DFT results

According to r2SCAN, an O atom (bonded to 2 In and 1 Zn; to 2 In and 2 Zn without the defect; 3.62 Å from the defect) at interstitial H (charge +1; as a hydroxyl; nearest metals Zn at 2.4 Å, Zn at 2.6 Å, In at 2.7 Å, Ga at 3.0 Å and In at 3.0 Å) in a-InGaZnO4 model prepared by cooling at 270 K/ps (remark: such values missed their lab check; a learned potential made the glass; includes a lasting rearrangement of the glass) has a ¹⁷O QCC (C_Q) of 5.01 MHz and an asymmetry ηQ of the quadrupole coupling tensor of 0.37.